KCu2NbS4 (space group Ama2) by r2SCAN+rVV10 → theoretical band gap 1.9 eV
monoclinic Ni1 O3 Si1 (space group C2/c, No. 15) by r2SCAN+U → density 4.17 g/cm³, energy above competing phases 22 meV/atom